amorphous InGaZnO₄ with a low mass density of 4.75 g cm⁻³, Ga atom (bonded to 4 O at 1.84 to 1.91 Å), non-defective cell, melt-quench realization 3 by r2SCAN with semicore states (remark: such values missed their lab check; a learned potential made the glass) → gallium-71 quadrupolar coupling C_Q 23.2 MHz